{"formula": "Ga2O3 (amorphous)", "case": "Ga atom (bonded to 4 O; to 5 O without the defect; 3.19 Å from the defect) at interstitial H (charge -1; as H on metal; nearest metals Ga at 1.7 Å, Ga at 1.8 Å, Ga at 2.6 Å, Ga at 3.2 Å and Ga at 3.4 Å)", "xc": "HSE06 on r2SCAN geometries", "remark": "such values missed their lab check; a learned potential made the glass; usually not the lowest form at this charge; the sign means little, as η is near 1", "⁷¹Ga quadrupole coupling constant (C_Q) [MHz]": 18.7}